DFT results

compound & symmetry & case & method & remark & result \\
\hline
clean W(110) & - & reaction Mo(MeCp)(CO)2(NO) → O* + C8H7MoNO2* (Mo(MeCp)(CO)2(NO) = dicarbonyl(methylcyclopentadienyl)(nitrosyl)molybdenum) at a full inhibitor layer of acetic acid (bound by AcOH → C2H3O2* + ½ H2; 7.4 per nm²), 1.48 nm² cell, gas at 10 Pa & transition-state theory on r2SCAN+rVV10 & not checked against measurements; from a constrained structure, not a true saddle; the final products' energy is unknown; the inhibitors move aside, over an unknown barrier; with estimated vibrations & log10 of the net rate per site in s⁻¹, ignoring competing reactions (150 °C) -48.9; log10 of the net rate per site in s⁻¹, ignoring competing reactions (250 °C) -40.6; log10 of the net rate per site in s⁻¹, ignoring competing reactions (350 °C) -34.9 \\
(110) surface of silicon with every outermost atom terminated by a single hydrogen atom & - & etch step (*Si)(*SiH)SiF2 + HF(g) + HF(g) → (*SiH)SiF3 + *SiH + HF(g) (HF breaking the Si-Si back bond, with a second HF as the proton's relay; once the site has reacted with 1 HF), 1.25 nm² cell & HSE06-D3(BJ)//r2SCAN+rVV10 & r2SCAN+rVV10 missed its lab check on barriers; a higher saddle may lie on the way & activation barrier (from the adsorbed state) 1.53 eV; transition-state energy (relative to the separated reactants) 0.87 eV; reverse barrier (from an intermediate) 2.84 eV \\
amorphous indium gallium oxide (In:Ga = 2:1 in atomic ratio) with interstitial oxygen & - & mean over sites, Fermi level at the conduction band minimum, against ½O2 & HISS & a learned potential made the glass; not checked against measurements, and a related check on crystals missed & formation energy (charge 0) 0.91 eV; formation energy (charge -2) -1.58 eV \\
amorphous MoO3 with 4.1 OH/nm² (model of the native oxide on Mo) & - & reaction O-H* + Ru(tmm)(CO)3 → O-Ru(CO)3(tmm·H)* (Ru(tmm)(CO)3 = tricarbonyl(trimethylenemethane)ruthenium) at a full inhibitor layer of 3-hexyne (bound by hexyne + H* → C6H11*; 2.7 per nm²), less one molecule per cell,, 1.46 nm² cell, gas at 10 Pa & transition-state theory on HSE06-D3(BJ)//r2SCAN+rVV10 & not checked against measurements; a surface atom is drawn up, over an unknown barrier; an unconfirmed saddle; one patch of a glass that a learned potential made; the product can fall back, so it assumes a further step that takes 1 s; with estimated vibrations & log10 of the net rate per site in s⁻¹, ignoring competing reactions (150 °C) -12.2; log10 of the net rate per site in s⁻¹, ignoring competing reactions (250 °C) -10.6; log10 of the net rate per site in s⁻¹, ignoring competing reactions (350 °C) -10.9 \\
the gas-phase dissociative ionization e⁻ + NHBr2 → NBr2 + H⁺ + 2 e⁻ & - & - & B2GP-PLYP-D3(BJ)//ωB97X-D3(BJ) & not checked against measurements & thermochemical threshold energy at 0 K 17.01 eV \\
otherwise H-covered 4H-SiC(11-20) & - & reaction SiHCl3(g) → SiHCl2* + Cl* (dissociative adsorption; SiHCl2 goes to the C atom and Cl to the Si atom) at two bonded surface atoms (bare Si and bare C), 1.07 nm² cell & RPBE//r2SCAN+rVV10 & r2SCAN+rVV10 missed its lab check on barriers & activation barrier (from the adsorbed state) 0.32 eV; transition-state energy (relative to the separated reactants) 0.60 eV; reverse barrier 1.50 eV; overall barrier (largest rise from any state to a later one) 0.60 eV \\
phosphorus–hafnium neutral-atom pair in isolation & - & lowest electronic state found, relative to the separate atoms & scalar-relativistic LDA & not checked against measurements & interaction energy (0.25 Å apart) 10063.3 eV; interaction energy (0.3 Å apart) 6381.3 eV; interaction energy (0.35 Å apart) 4259.2 eV; interaction energy (0.4 Å apart) 2956.0 eV; interaction energy (0.45 Å apart) 2100.2 eV; interaction energy (0.5 Å apart) 1511.7 eV \\
silicon nitride & - & Si knock-on, β-Si3N4 structure, bonded to 4 N, 182-atom cell at 0 K, kicked along [0.18 -0.36 0.18 -1], 49° from pointing at a bonded neighbour, on a line that passes 0.8 Å from the Si atom 4.1 Å ahead, one trajectory after a recoil of 67.5 eV & DFT-r2SCAN & not checked against measurements & energy stored in the relaxed damage 9.49 eV \\
BeSe & F-43m & slip by 1/2[1-10] on (111), in the shuffle set & LDA on r2SCAN geometries & not checked against measurements & unstable stacking fault energy (relaxed only along the normal) 1409 mJ/m² \\
W(NtBu)2(NMe2)2 adsorbed on bare Ge(100), with buckled dimers (p(2×2)) & - & coverage 0.39 per nm², intact & r2SCAN+rVV10 & - & deformation energy of the surface 0.56 eV; deformation energy of the adsorbate 1.55 eV; interaction energy of the deformed adsorbate and surface -4.42 eV; nonlocal dispersion term of the adsorption energy -1.01 eV \\
amorphous indium gallium oxide with an atomic In:Ga ratio of 1:2 & - & Ga atom (neighbours O at 1.84, 1.85 and 1.87 Å; nearest metal Ga at 2.75 Å; 1.77 Å from the defect) with the most spin in its sphere at an O vacancy (charge +1; the missing O was bonded to 2 In and 2 Ga; nearest metals Ga at 1.8 Å, In at 2.1 Å, In at 2.2 Å, Ga at 2.5 Å and Ga at 3.8 Å) & LAK on r2SCAN geometries & not checked against measurements; a learned potential made the glass; the isotropic part lacks core polarization; this form is never the stable one in HSE06 & isotropic ⁶⁹Ga hyperfine coupling 1526 MHz; principal ⁶⁹Ga hyperfine value (smallest in size) 1458 MHz; principal ⁶⁹Ga hyperfine value (middle in size) 1463 MHz; principal ⁶⁹Ga hyperfine value (largest in size) 1658 MHz \\
ZrReSi & P-62m, No. 189 & r2SCAN structure & DFT-PBEsol & - & ballistic conductance per area (across the (0001) plane) 0.283 ×10¹⁵ S/m²; ballistic conductance per area (across the (10-10) plane) 0.132 ×10¹⁵ S/m²; ballistic conductance per area (across the (11-20) plane) 0.138 ×10¹⁵ S/m²; ballistic conductance per area (across the (10-11) plane) 0.266 ×10¹⁵ S/m² \\
the aqueous cleavage of the Ge-Si bond of Ge(SiH3)2(OH)-SiH3 (a cluster model of SiGe) by HF & - & 3 further explicit waters, etchant at 1 mol/L, direct path with no adduct & ωB97M-V/C-PCM//B3LYP-D4 & this method missed its lab check; the change with temperature is unreliable; ωB97M-V's barriers for Ge and SiGe are far above those from measured etch rates & log10 of the Eyring rate per bond in s⁻¹ (80 °C, 1 mol/L of etchant) -13.3 \\
single Co atom adsorbed on clean TiN(111) with Ti as the outermost layer & - & - & transition-state theory on r2SCAN+rVV10 with rev-vdW-DF2's prefactor & this method missed its lab check on barriers; functionals disagree on its spin; the slab's magnetism may be an artefact & rate per path of hopping in the easiest direction (25 °C) 2e+10 s⁻¹; rate per path of hopping in the easiest direction (100 °C) 5.2e+10 s⁻¹ \\
zinc-blende Ge0.5Si0.5 & - & point defect Pt_Si, ordered model, neutral & DFT-r2SCAN & rough, as its electronic state depends on the k-points; rough, as an atom is too loosely held to be harmonic & stretching force constant between Pt and Ge (the nearest Ge) 9.5 eV/Å²; stretching force constant between Pt and Ge (the 2nd to 4th nearest Ge) 7.9 eV/Å² \\
low-cristobalite SiO2(101) (NH2 coverage: 4.9 nm⁻²) & - & band of the antisymmetric deformation of CH3 bonded to N (mixed with the antisymmetric deformation of CH3 bonded to C; 6 modes per cell) at the reacting site after the step N-H* + Hf(NEtMe)4 → N-Hf(NEtMe)3* + HNEtMe, 1.6 nm² cell & r2SCAN+rVV10 & such values missed their lab check in r2SCAN+rVV10; one of several forms of this termination; the product may have lower forms & harmonic wavenumber (intensity-weighted mean) 1480 cm-1; harmonic wavenumber with D in place of H 1062 cm-1 \\
silicon (amorphous, hydrogenated, 10 at.% H, cell formula H12Si108) & - & one CO molecule, at one cell's lowest site, centred 2.34 Å from the nearest atom of the undisturbed glass, closest contact C to H 2.35 Å, at rest & r2SCAN+rVV10 & a learned potential made the glass; for the intact gas, which may also react with the glass & Bader charge of the molecule -0.09 e; bond length in the molecule 1.143 Å; largest displacement of an atom of the glass 0.16 Å; strain energy of the glass 0.06 eV \\
amorphous HfO2 with 6.7 OH per nm² & - & reaction O-H* + AlMe3 → O-AlMe2* + CH4 (AlMe3 = trimethylaluminium), 1.19 nm² cell & HSE06-D3(BJ)//r2SCAN+rVV10 & r2SCAN+rVV10 missed its lab check on barriers; one patch of a glass that a learned potential made & activation barrier (from the adsorbed state) 0.49 eV; transition-state energy (relative to the separated reactants) -1.35 eV \\
B2 ruthenium aluminide & Pm-3m, No. 221 & - & DFT-PBEsol & not checked against measurements & squared Drude plasma energy 62.2 eV² \\
sublimation Ga2(C4H7O3)2(Me)4(s) → Ga2(C4H7O3)2(Me)4(g) (C4H7O3 has SMILES COC(=O)C(C)[O-]) & - & molecular crystal, space group P21/c, 2 formula units per primitive cell & rev-vdW-DF2 & this method missed its lab check on differences between like compounds; probably too high, as the crystal has no thermal expansion or disorder & sublimation entropy at 298 K and 1 bar 278 J/(mol K) \\
a-Si2N2O (NH2: 1.7 nm⁻², OH: 3.4 nm⁻², NH: 3.4 nm⁻²) & - & reaction O-H* + SiH3Me → O-SiH2Me* + H2 (SiH3Me = methylsilane), 1.18 nm² cell & ωB97M-V//r2SCAN+rVV10 & r2SCAN+rVV10 missed its lab check on barriers; its edge-sharing tetrahedra may be unusually reactive; one patch of a glass that a learned potential made; the slab has a lower form & activation barrier (from the adsorbed state) 1.51 eV; transition-state energy (relative to the separated reactants) 1.07 eV \\
the reaction CH3N(C)CH2CH2NCH2* → CH3N(C)CH2CH2NCH* + H* on Al/Ni-terminated NiAl(110) & - & - & RPBE//rev-vdW-DF2 & not checked against measurements & reaction energy (each species adsorbed separately) 0.03 eV \\
gas-phase reaction RuCp2 + Si(NH2)4 → Ru(NHSi(NH2)3)Cp + CpH & - & second reactant: a molecular model of an amino group; surface modeled: silicon nitride & PBE0-D3(BJ)//ωB97X-D3(BJ) & not checked against measurements; the new group bends back onto the metal, which a surface may not allow & reaction enthalpy at 298 K 203.9 kJ/mol \\
amorphous InGaZnO4 & - & O atom (bonded to 2 In and 1 Ga; 3.93 Å from the defect) at an O vacancy holding two H (charge 0; as two H on metals; the missing O was bonded to 1 Ga and 2 Zn; nearest metals Zn at 1.5 Å, Zn at 2.7 Å, Zn at 2.8 Å, Zn at 3.5 Å and Ga at 3.5 Å) & DFT-r2SCAN & not checked against measurements; a learned potential made the glass; the structure isn't a minimum in HSE06; includes a lasting rearrangement of the glass; with the core hole its sign may differ & initial-state O 1s binding-energy shift (relative to its element's mean in the defect-free film) 0.19 eV; initial-state O 1s binding-energy shift (relative to the same atom without the defect) 0.12 eV \\
Si(OH)2F–OSi(OH)3 + H2O (aqueous Si–O cleavage assisted by NH3, SiO2 cluster model) & - & 3 further explicit waters, etchant at 1 mol/L, associative path & LC-ωPBE-D3(BJ)/SMD//B3LYP-D4 & this method missed its lab check & Gibbs energy barrier at 25 °C (largest rise from the reactants or any minimum reached first) 46.1 kJ/mol; log10 of the Eyring rate per bond in s⁻¹ (25 °C, 1 mol/L of etchant) 4.7 \\
reaction TiCpCl3* → TiCl3* + (Cp)* on Si-terminated TiSi(210) (axes b < c < a) & - & - & harmonic transition-state theory on RPBE//rev-vdW-DF2 & DFT didn't follow the whole path & log10 of the forward rate constant in s⁻¹ (200 °C) 4.1; log10 of the forward rate constant in s⁻¹ (300 °C) 5.7; log10 of the forward rate constant in s⁻¹ (400 °C) 6.8; log10 of the backward rate constant in s⁻¹ (300 °C, per site at unit coverages) 2.7; log10 of the reaction probability per collision from the gas (300 °C) -10.8 \\
silicon–hydrogen bond cleavage in Si(OH)3-H by HF under aqueous conditions & - & 3 further explicit waters, etchant at 1 mol/L, associative path & ωB97M-V/SMD//B3LYP-D4 & this method missed its lab check & Gibbs energy barrier at 25 °C (largest rise from the reactants or any minimum reached first) 72.1 kJ/mol; log10 of the Eyring rate per bond in s⁻¹ (25 °C, 1 mol/L of etchant) 0.2; log10 of the second-order Eyring rate constant per bond in L mol⁻¹ s⁻¹ (25 °C, dilute limit) 0.2 \\
SiBrCl on the Si-terminated C49-TiSi2(021) surface (a < c < b) & - & - & rev-vdW-DF2 & some starts fell apart, so it may be short-lived & net Bader charge on the adsorbate -0.20 e; work function change on adsorption (one adsorbate per 1.36 nm²) 0.15 eV; highest harmonic wavenumber of the adsorbate 486 cm-1 \\
isolated system of two neutral mercury atoms & - & lowest electronic state found, spin-unrestricted & scalar-relativistic r2SCAN & spin-contaminated, so the true ground state's may differ & net number of unpaired spins (0.5 Å apart) 0.00 \\
gas-phase reaction TaF4(OEt) → TaF4 + OEt & - & - & a collision-limit estimate on ωB97M(2)//PBE0-D3(BJ) & not checked against measurements & log10 of an upper bound on the high-pressure rate constant in s⁻¹ (200 °C) -30.3; log10 of an upper bound on the high-pressure rate constant in s⁻¹ (300 °C) -21.6; log10 of an upper bound on the high-pressure rate constant in s⁻¹ (400 °C) -15.5 \\
thermal ALD of PtSi on Si-terminated PtSi(011) (axes b < a < c) from Pt(MeCp)(CH3)3, then SiH3Cl & - & doses: 10 Pa for 2 s then 100 Pa for 10 s, with 5 s purges & a mean-field microkinetic model on optB88-vdW//rev-vdW-DF2 (worse than guessing on published processes) & this model missed its lab check; growth from the precursor alone may be false; the model has no sink for the precursor's carbon, so any that stays limits growth; saturation is unsure, as dense layers rebuild the surface; no growth of PtSi, with solid SiC favoured; that may be false, as this functional puts deposition too far uphill & net Pt growth per cycle (100 °C) 0.00 atoms/nm²; net Si growth per cycle (100 °C) 0.00 atoms/nm²; net Pt growth per cycle (300 °C) 0.0052 atoms/nm²; net Si growth per cycle (300 °C) 0.0052 atoms/nm²; net Pt growth per cycle (400 °C) 0.071 atoms/nm²; net Si growth per cycle (400 °C) 0.071 atoms/nm² \\
gaseous ZnEt2(NHMe2) & - & name: (dimethylamine)diethylzinc & ωB97M-V//ωB97X-D3(BJ) & - & C 2p share of the orbital emptied by vertical ionization 79 %; H 1s share of the orbital emptied by vertical ionization 10 %; C 2s share of the orbital emptied by vertical ionization 6 %; share of the orbital emptied by vertical ionization that lies outside the free atoms' occupied shells 4 %; root-mean-square radius of the orbital emptied by vertical ionization 2.2 Å \\